Within SevenNet-0+D3(BJ) (machine-learned potential), TiAl<sub>2</sub>SrO<sub>6</sub> in R32 is found to have a formation energy from the elements of -2.94 eV/atom.

Within LDA, K<sub>2</sub>S<sub>2</sub>O<sub>4</sub>ClF in Pm (ε_[100] = -3%, uniaxial) is found to have a calculated bandgap energy of 1.60 eV.

Zr<sub>2</sub>LaNaO<sub>6</sub> in Imm2 was studied in r²SCAN, where its theoretical density equals 5.408 g/cm^3, its mean NN distance equals 2.149 Å, its unit cell dimension a equals 5.807 Å, its lattice parameter b equals 8.095 Å, its lattice parameter c equals 5.752 Å and its shortest interatomic distance involving Zr equals 2.078 Å.

Within GGA-PBEsol, AgLi<sub>2</sub> in P6/mmm is found to have a bulk modulus K of 37 GPa.

Within rev-vdW-DF2, InLiTe<sub>2</sub> in P-4m2 (remark: without LO-TO splitting) is found to have a highest optical phonon frequency at Γ of 339 cm⁻¹.

Au4PbGeP4 in Amm2 (+1.5% biaxial strain in the (010) plane) was studied in GGA-PBE, where its maximum distance from P to its first-shell neighbors equals 2.399 Å and its strain perpendicular to the (010) plane equals -0.990 %.

MgYAuSn in F-43m was studied in PET-OMat-S (machine-learned potential), where its atomic volume equals 22.9 Å^3/atom.

AuNaSe in P4/nmm was studied in GGA-PBEsol (remark: doubtful), where its elastic constant C<sub>44</sub> equals 11.66 GPa, its isotropic Poisson ratio (VRH) equals 0.359, its longitudinal sound velocity v<sub>l</sub> (polycrystalline) equals 2.779 km s⁻¹, its shear sound speed (polycrystalline) equals 1.302 km s⁻¹ and its Debye temperature from elastic wave velocities equals 158.3 K.

Within WC, ZnBa<sub>2</sub>S<sub>3</sub> in Pnma (-1% biaxial strain parallel to (001)) is found to have a m<sub>h</sub>* (harmonic average over directions) of 0.664 m_0, an E<sub>strain</sub> of 1.429 meV/atom and a ⟨σ<sub>∥</sub>⟩ (tension positive) of -0.929 GPa.

Within PBE+D3(BJ), AgLi<sub>7</sub>O<sub>4</sub> in P-43m is found to have a calculated bandgap energy of 2.49 eV.

Within WC, SnCu3O4 in P2/m (at 1.5 GPa) is found to have an average DOS within approximately ±0.2 eV of the Fermi level of 0.394 states/eV per atom, a spin polarization near the Fermi level of -65.28 % and a largest local magnetic moment (spin contribution) of 0.505 Bohr magnetons.

AlNaTe<sub>2</sub> in I4/mcm was studied in WC, where its calculated bandgap energy equals 1.24 eV.

CoGe2 in Cmce was studied in AM05, where its formation energy from the elements equals -0.26 eV/atom.

TaNb3S8 in P2/m (+1.5% biaxial strain in the (001) plane, other dimensions held) was studied in GGA-PBE, where its average DOS within approximately ±0.4 eV of the Fermi level equals 0.564 states/eV per atom, its E<sub>strain</sub> equals 5.815 meV/atom and its ⟨σ<sub>∥</sub>⟩ (tension positive) equals 3.091 GPa.

Within GGA-PBEsol, Zr2N2S in P-3m1 (+2.4% biaxial strain in the (11-20) plane, other dimensions held) is found to have a mean NN distance of 2.284 Å, a shortest N–neighbor distance in the first coordination shell of 2.142 Å and a maximum distance from N to its first-shell neighbors of 2.186 Å.

Within GGA-PBE, Zr<sub>2</sub>HfO<sub>6</sub> in P-3m1 is found to have a formation energy from the elements of -3.42 eV/atom.